hexagonal Zr4ZnC2Sb in P-6m2 | DFT (r2SCAN) | average Bader volume of Zr: 14.2 Å3 | average Bader volume of Zn: 25.0 Å3 | average Bader volume of C: 15.0 Å3 | average Bader volume of Sb: 28.1 Å3
C4H5NO3 in P212121 | r²SCAN+rVV10 | average Bader volume of C: 7.0 Å3 | average Bader volume of H: 5.0 Å3 | average Bader volume of O: 17.2 Å3 | average Bader volume of N: 10.1 Å3
monoclinic Ba3Hf2MoO9 in C2/m | r²SCAN+U | average Bader volume of Ba: 21.9 Å3 | average Bader volume of Hf: 9.8 Å3 | average Bader volume of Mo: 10.4 Å3 | average Bader volume of O: 13.2 Å3
orthorhombic Ta11W in Cmmm | DFT (r2SCAN) | average Bader volume of Ta: 17.6 Å3 | average Bader volume of W: 20.4 Å3
tetragonal Pd2Cu9Au in P4/mmm | DFT (r2SCAN) | average Bader volume of Pd: 15.6 Å3 | average Bader volume of Cu: 11.3 Å3 | average Bader volume of Au: 17.9 Å3
orthorhombic Cs2TaNiS4 in Fddd | r²SCAN+rVV10 | average Bader volume of Cs: 37.8 Å3 | average Bader volume of Ni: 13.4 Å3 | average Bader volume of Ta: 14.6 Å3 | average Bader volume of S: 33.2 Å3
Ba6As2NS in P21/c | r²SCAN+rVV10 | average Bader volume of Ba: 31.8 Å3 | average Bader volume of As: 47.9 Å3 | average Bader volume of N: 20.8 Å3 | average Bader volume of S: 34.5 Å3
La6Si2N in P21/c | DFT (r2SCAN) | average Bader volume of La: 29.9 Å3 | average Bader volume of Si: 35.1 Å3 | average Bader volume of N: 15.5 Å3